Computed values

crystal & space group & case & functional & remark & result \\
\hline
dried amorphous SiO2, with strained, exposed Si and 1.4 free OH per nm² & - & reaction O-H* + Si2Cl6 → O-Si(SiCl3)Cl2* + HCl (first ligand exchange; SiCl3 = trichlorosilyl), periodic cell with a 1.45 nm² cross section & r2SCAN+rVV10 & this method missed its lab check on barriers; includes a rearrangement after desorption; may bind too strongly, as part of the slab is held; one patch of a glass that a learned potential made & overall kinetic barrier (largest E$_{later}$ − E$_{earlier}$ over all pairs of states, counting desorption) 0.88 eV \\
Ag-doped ferromagnetic Ni(111) (one Ni site substituted, 2.0 Å below the surface) & - & - & r2SCAN+rVV10 on rescaled rev-vdW-DF2 geometries & the same calculation in rev-vdW-DF2 missed its lab check on pure metals & ΔE for host + Ag(s) → host with Ag replacing one Ni + Ni(s, ferromagnetic) 1.32 eV; E$_{seg}$ (vs. equivalent site 4.0 Å deep, negative when this site is preferred) -0.03 eV \\
ZrN & Fm-3m & S trapped at a vacancy of N & DFT (r2SCAN) & not checked against measurements; the lowest interstitial has a host atom off its site, which may take a high barrier to reach; in the undisturbed crystal it would dissolve less, bind to vacancies much more strongly and perhaps move faster; the small cell strains the interstitial, raising its energy & log10 of the vacancy-to-host-atom ratio at which half of the sulfur is trapped at 100 °C -77.9; log10 of the vacancy-to-host-atom ratio at which half of the sulfur is trapped at 400 °C -42.7; log10 of the vacancy-to-host-atom ratio at which half of the sulfur is trapped at 800 °C -26.4 \\
self-supported h-BN sheet one atomic layer thick & - & one impact of a neutral 35 eV Ar atom, normal incidence, aim point 0.1 Å from the highest-lying B, line–atom distances 0.10 Å (B, at top) and 1.38 Å (N, at top), 0 K, depth = distance below the highest host atom, negative when above & r2SCAN molecular dynamics & one trajectory, not a mean & nearest-neighbor distance of the projectile at t = 65.9 fs 2.74 Å; nearest-neighbor distance of the projectile at t = 107.3 fs 2.61 Å; nearest-neighbor distance of the projectile at t = 134.6 fs 3.38 Å \\
wurtzite GaN & - & pair made of a Ga monovacancy and Si on the Ga site, total spin moment of 1 μB in the -1 charge state and 0 μB in the -2 charge state & HISS + one-dimensional multiphonon theory with HSE06 coupling & from an extrapolated curve; other routes probably dominate; such values missed their lab check badly, and real capture can be far faster & direct MPE hole capture cross section at room temperature (initial charge -2) 7.6e-21 cm² \\
a-In-Ga-O (cation ratio In:Ga = 1:5) & - & O atom (neighbours Ga at 1.87 Å (which has 4 O), Ga at 1.91 Å (3 O), In at 2.20 Å (6 O); 1.95 Å from the defect) at an O vacancy holding one H (charge -1; as H on metal; the missing O was bonded to 3 Ga; nearest metals Ga at 1.6 Å, Ga at 1.8 Å, Ga at 2.5 Å, Ga at 3.4 Å and Ga at 3.6 Å) & r2SCAN ΔSCF & not checked against measurements; a learned potential made the glass; metals trap two of the electrons, and in HSE06 such forms are almost never as stable as charge +1; without the cell's charged background, about 0.2 eV higher per unit of positive charge & E$_B$(O 1s) − ⟨E$_B$(O 1s, defect-free film)⟩ -0.95 eV \\
rutile O$_2$Ti & - & Mo on the Ti site, charge -1, spin 3/2, about D2h symmetry, nucleus: O with 3 Ti at 1.93 to 2.02 Å, 3.48 Å from the atom with the most spin, mean of 4 alike & hybrid DFT (HSE06) & - & ¹⁷O isotropic hyperfine coupling constant -0.29 MHz; ¹⁷O anisotropic HFCC A$_{aniso}$ (A∥ = A$_{iso}$ + 2A_aniso) -0.25 MHz; atomic spin population (Voronoi partitioning) 0.001 electrons; spin-up minus spin-down p occupation in the atom's PAW sphere -0.002 electrons \\
4H-SiC & P63mc & Mg on Si's site next to N on C's site, 4H polytype, charge 0, spin 1/2, on the hexagonal site of C and the quasi-cubic site of Si, about C1 symmetry, nucleus: Si with 4 C at 1.85 to 1.89 Å, 1.85 Å from the atom with the most spin & hybrid DFT (HSE06) & - & atomic spin population (Voronoi partitioning) 0.000 electrons; integrated s spin density inside the atomic PAW sphere -0.003 electrons; spin-up minus spin-down p occupation in the atom's PAW sphere -0.007 electrons; integrated d spin density inside the atomic PAW sphere 0.009 electrons \\
zinc-blende AsGa & No. 216 & pair made of S on the As site and antisite Ga on the As sublattice, charge-state-specific ground-state geometry & hybrid DFT (HSE06) & - & relaxation volume at charge -1, Fermi level at the top of the valence band 2.8 Å3; Ω$_{rel}$ for q = -1 with E$_F$ at the conduction-band minimum -15.9 Å3; biaxial strain coefficient of the defect formation energy ((001) plane, tensile positive), lowest value over all orientations, charge state -1, Fermi energy at the valence-band edge -19 meV/%; upper bound over defect orientations of the formation energy change per unit tensile biaxial strain in the (001) plane, charge -1, Fermi level at VBM -7 meV/%; strain derivative of the defect formation energy for uniaxial stress along [110] (tensile strain positive), charge state -1, E$_F$ at the VBM, minimum over defect orientations -13 meV/%; strain coefficient of the formation energy (tension positive) for uniaxial loading along [110] with free lateral relaxation, most positive over orientations, charge -1, Fermi level at E$_V$ -1 meV/% \\
Ir & Fm-3m & cleavage on the (210) plane, cut between atomic planes 0.86 Å apart & DFT (r2SCAN) & - & decohesion energy without relaxation at a separation of 1.05 Å beyond the equilibrium interplanar spacing 3.584 J/m^2; decohesion energy without relaxation at a separation of 1.4 Å beyond the equilibrium interplanar spacing 4.647 J/m^2; decohesion energy without relaxation at a separation of 1.9 Å beyond the equilibrium interplanar spacing 5.775 J/m^2; decohesion energy without relaxation at a separation of 2.6 Å beyond the equilibrium interplanar spacing 6.614 J/m^2; decohesion energy without relaxation at a separation of 3.6 Å beyond the equilibrium interplanar spacing 7.028 J/m^2; decohesion energy for complete rigid separation 7.150 J/m^2 \\
single Co adatom on 1 ML pseudomorphic Ir/Cu(111) & - & - & transition-state theory on r2SCAN+rVV10 & not checked against measurements; probably depends on the cell's size; the added element's arrangement is assumed; the prefactor is assumed, and may be tenfold off & jump rate per path along the easiest diffusion direction at 25 °C 1.8e+08 s⁻¹; jump rate per path along the easiest diffusion direction at 100 °C 1.9e+09 s⁻¹; jump rate per path along the easiest diffusion direction at 250 °C 2.9e+10 s⁻¹; jump rate per path along the easiest diffusion direction at 400 °C 1.4e+11 s⁻¹ \\
a-In-Zn-O (cation ratio In:Zn = 1:2) & - & O atom (neighbours Zn at 2.05 Å (which has 4 O), Zn at 2.07 Å (4 O), Zn at 2.07 Å (5 O), In at 2.16 Å (5 O)), melt-quench model no. 6, without defects, 1 eV smearing, energy calibration from the experimental ZnO peak position & LAK with a full core hole on r2SCAN geometries & such values missed their lab check; a learned potential made the glass & O K-edge onset energy (σ = 0.25 Mb) 531.36 eV; spectral centroid E$_c$ of the oxygen K-edge absorption in the range 528 to 548 eV 538.43 eV; energy of the 1st of 4 peaks in the oxygen K-edge X-ray absorption spectrum 533.0 eV; photon energy of O K-edge absorption peak 2 of 4 534.5 eV; O K-edge XAS peak energy E$_{peak}$ (3rd of 4) 536.5 eV; E$_{peak}$ (O K-edge XAS, peak 4 of 4) 543.3 eV \\
the gas-phase ligand exchange RuCl4 + SiH2I2 → RuCl3I + SiH2ClI & - & - & transition-state theory with Eckart tunneling on PBE0-D3(BJ)//ωB97X-D3(BJ) & not checked against measurements; a ground state's spin is unsure; part of the path wasn't followed, so the barrier may be higher & common logarithm of the high-pressure limiting rate coefficient in cm³ molecule⁻¹ s⁻¹ at 100 °C -22.5; common logarithm of the high-pressure limiting rate coefficient in cm³ molecule⁻¹ s⁻¹ at 200 °C -20.9; common logarithm of the high-pressure limiting rate coefficient in cm³ molecule⁻¹ s⁻¹ at 300 °C -19.8; common logarithm of the high-pressure limiting rate coefficient in cm³ molecule⁻¹ s⁻¹ at 400 °C -19.0 \\
interstitial H near the interface of amorphous Al2O3 on monolayer MoS2 & - & 5.7 Å into the amorphous Al2O3 from interface 2, bonded to 1 O at charge +1, bonded to 2 Al at charge -1 & HSE06+D3(BJ) & one site in one model; this method missed its lab check & A$_{iso}$(1H) of the atom with the highest spin population, q = 0 1164.2 MHz \\
bilayer of BP on MoSSe in AbA Ba stacking (sites lettered from the bottom, anions upper case, MoSSe as S-Mo-Se from the bottom) & - & atomic planes listed from the bottom, A/B/C for anions, layers strained to share one in-plane unit cell & r2SCAN+rVV10 & not checked against measurements & E$_v$(K) vs. top-surface vacuum level -5.366 eV; share of the VBM partial charge density in layer 1 from the bottom 1 %; share of the VBM partial charge density in layer 2 from the bottom 99 %; vacuum-aligned CBM at K (top-side vacuum reference) -4.226 eV; proportion of the conduction-band-edge state localised in layer 1 from the bottom 7 %; proportion of the conduction-band-edge state localised in layer 2 from the bottom 93 % \\
monoclinic HfO$_2$ & - & pair made of Nb on the Hf site and In on the Hf site, charge -1, spin 1/2, about C1 symmetry, nucleus: Nb with 7 O at 1.94 to 2.27 Å, part of the defect and with the most spin & DD-PBE0 on HSE06 geometries & not checked against measurements & nuclear quadrupole coupling constant for niobium-93 119 MHz \\
NTa & No. 187 & vacancy-mediated migration of Ge, substitutional on the N site, paired with V_N & DFT (r2SCAN) & - & net Bader charge of the Ge atom in the transition state -1.06 e; transition-state germanium magnetic moment 0 Bohr magnetons; saddle-point relaxation volume 15.8 Å3; d$_{min}$(Ge-Ta) at the TS 2.34 Å; d$_{min}$(Ge-N) at the TS 2.94 Å \\
Al$_3$Ti & No. 139 & Ar at a vacancy trap on the Al sublattice, most stable Al vacancy site, Ar with 4 Ti and 8 Al neighbors & DFT (r2SCAN) & not checked against measurements; the lowest interstitial has a host atom off its site, which may take a high barrier to reach; in the undisturbed crystal it would dissolve less, bind to vacancies much more strongly and perhaps move faster & binding energy E$_b$ between the vacancy and the Ar interstitial (zero-point vibrations omitted, positive if binding is favourable) 4.65 eV; E$_b$ of interstitial Ar to the vacancy (with ZPE, E$_b$ > 0 for attraction) 4.65 eV \\
niobium adatom on a free-standing trigonal-prismatic (2H) MoS$_2$ monolayer & - & - & r2SCAN+rVV10 + spin-orbit coupling & the same atoms are lower as another defect; such values missed their lab check & (+/0) charge transition level above the VBM 0.79 eV; (+/0) charge transition level below the CBM 0.94 eV; ε(+1/0) vs. vacuum -5.33 eV; (0/-) charge transition level above the VBM 2.10 eV; (0/-) charge transition level below the CBM -0.37 eV; ε(0/-1) vs. vacuum -4.03 eV \\
MoN & No. 62 & vacancy-mediated migration of Zr, replacing molybdenum, paired with a molybdenum vacancy, with b < c < a & PBEsol on r2SCAN geometries & the same calculation in r2SCAN missed its lab check; the perfect host can distort, which makes this less sure; a structure wasn't relaxed in its final electronic state & Q at fixed vacancy concentration 3.02 eV \\
MoO2F2 adsorbed on Mo(110) precovered with 10.7 O per nm² & - & 1.12 nm² cell & rev-vdW-DF2 & the layer rearranges into a higher form than its reference, and a lower one may exist; the layer has a lower arrangement that the search missed & net QTAIM charge on the adsorbate -1.44 e; adsorbate-induced work function change 0.60 eV; top harmonic vibrational frequency of the adsorbed species 664 cm⁻¹ \\
F on O's site in amorphous In-Ga-Zn oxide (In:Ga:Zn = 1:4:1) & - & at an O site originally bonded to Ga at 1.82 Å, Zn at 1.96 Å, In at 2.08 Å & HSE06 (relaxed in HSE06) & a learned potential made the glass; not checked against measurements; one site in one model & Fermi level, counted upwards from the conduction band minimum, at which the ion takes two electrons and parts into a neutral O vacancy and a distant ion (charge +1) -0.02 eV \\
vacant O site near the boundary between non-crystalline ZrO$_2$ and non-crystalline SiO$_2$ & - & at a depth of 2.0 Å in amorphous ZrO$_2$ from interface 2, 3-fold coordinated by Zr & hybrid DFT (HSE06) & one site in one model; the glass itself may hold the carrier; a lower structure may be missing; this method missed its lab check & (+2/0) charge transition level above the a-ZrO$_2$ VBM 4.77 eV; depth of the (+2/0) defect level below the conduction band edge of amorphous ZrO$_2$ 0.29 eV; (+2/0) charge transition level above the a-SiO$_2$ VBM 5.27 eV; depth of the (+2/0) defect level below the conduction band edge of amorphous SiO$_2$ 2.20 eV \\
vacancy on the Ga site near the interface of SiO$_2$ and GaN (1-100) & - & GaN side of interface 2, depth 1.5 Å, 4 N first neighbours & TASK & one site in one model; the same calculation in HSE06 missed its lab check & defect transition level (0/-1) above E$_V$ of GaN 0.75 eV; defect transition level (-1/-2) above E$_V$ of GaN 1.23 eV \\
amorphous phase of In-Ga-Zn-O with 3:1:1 cation stoichiometry & - & In atom (with a share of the trapped electrons; neighbours O at 2.23, 2.25, 2.28, 2.28 and 2.39 Å; nearest metal Ga at 2.65 Å; 2.62 Å from the defect) at interstitial H (charge -1; as a hydroxyl; nearest metals Ga at 2.4 Å, In at 2.5 Å, In at 2.6 Å, Ga at 2.9 Å and In at 3.1 Å) & DFT (r2SCAN) & not checked against measurements; a learned potential made the glass; it may ionize in a larger cell; metals trap two of the electrons, and in HSE06 such forms are almost never as stable as charge +1; includes a lasting rearrangement of the glass; without the cell's charged background, about 0.2 eV higher per unit of positive charge; with the core hole its sign may differ & initial-state contribution to the In 1s binding energy shift from the average over In atoms in the defect-free film 0.13 eV; In 1s BE shift (initial state only, same atom, defective minus pristine) 0.33 eV \\
*CHNH → *CNH + *H on Ni$_2$Al$_3$(10-11) (Al-terminated) & - & - & harmonic transition-state theory on RPBE//rev-vdW-DF2 & - & log₁₀ of the forward rate constant k$_f$ (s⁻¹) at 200 °C -6.9; log₁₀ of the forward rate constant k$_f$ (s⁻¹) at 300 °C -3.3; log₁₀ of the forward rate constant k$_f$ (s⁻¹) at 400 °C -0.8; log₁₀(k_−1/s⁻¹), reverse step, per site with θ = 1 for each reacting adsorbate, T = 300 °C 2.4 \\
SiO2 on Si(001) (model 3) & - & O atom (bonded to 2 Si at 1.62 to 1.63 Å with an angle of 146°; 2.3 Å from the defect's centre; 4.5 Å into the amorphous SiO2 from the interface) at an O vacancy (charge 0; 5.6 Å into the amorphous SiO2 from the interface) in a stack & PBEsol ΔSCF on HSE06 geometries & atoms' shifts narrowly missed their lab check; one small model of the interface & ΔBE(O 1s) vs. the interior mean of defect-free amorphous SiO$_2$ -0.33 eV; initial-state component of the O 1s binding-energy shift, referenced to the average peak position inside the pristine a-SiO$_2$ 0.03 eV; final-state contribution to the O 1s core-level shift relative to the mean line inside defect-free amorphous SiO$_2$ -0.36 eV \\
Mn on the Si site at the tetragonal MoSi$_2$(110)‖β-Si$_3$N$_4$(0001) coincidence interface & - & 1 solute per 0.53 nm², 3:1 surface unit cell match, twist angle 29.9°, Si$_3$N$_4$ strain 3.1% and 2.8% & DFT (PBEsol) & not checked against measurements; an idealized interface, with no sites tried inside the Si3N4 & min E$_{seg}$ vs. substitutional solute in bulk MoSi$_2$ (E$_{seg}$ < 0: segregation favored) -1.36 eV \\
thermal ALD of TiSi2 on Si-terminated C49-TiSi2(021) (axes a < c < b) from Ti(C6H6)2, then Si3H8 & - & doses: 10 Pa for 2 s then 100 Pa for 10 s, with 5 s purges & a mean-field microkinetic model on r2SCAN+rVV10//rev-vdW-DF2 (worse than guessing on published processes) & this model missed its lab check; growth from the precursor alone may be false; the model has no sink for the precursor's carbon, so any that stays limits growth; no growth of TiSi2, with solid C favoured; that may be false, as this functional puts deposition too far uphill; not yet steady & net Si growth per cycle at 400 °C 0.00 atoms/nm²; net Ti growth per cycle at 400 °C 0.00 atoms/nm² \\
AlN with 8.33% cation-site Y doping in the layered-hexagonal (h-BN-type) phase, layers held planar & - & -1% biaxial strain relative to the wurtzite phase's (0001) plane, one Al$_{44}$Y$_4$N$_{48}$ SQS cell & r2SCAN+rVV10 & - & mean Bader charge on Al atoms 2.52 e; mean Bader charge on Y atoms 1.93 e; mean Bader charge on N atoms -2.47 e \\
aqueous reaction H4F2N2Si2 (SMILES F[Si]1(F)N[SiH2]N1) + H2O → SiF2(OH)(NHSiH2NH2) & - & purely implicit solvation in pure water, undissociated molecules at 1 M & DLPNO-CCSD(T)/CBS//B3LYP-D4 plus ωB97M-V/SMD solvation & checked against only a few measurements & free energy of reaction ΔG$_r$ (T = 25 °C) -97.1 kJ mol⁻¹ \\
NH$_2$ adsorbed on AlN(0001), F-terminated at θ = 3/4 with respect to top Al & - & molecularly adsorbed at 1.00 per nm² & r2SCAN+rVV10 & the slab has an unscreened polarization field; a bond of the surface opens & net atoms-in-molecules (Bader) charge on the adsorbate 0.00 e; adsorption-induced vacuum level shift 0.33 eV; absolute net spin population of the adsorbate from Hirshfeld analysis 0.88 Bohr magnetons \\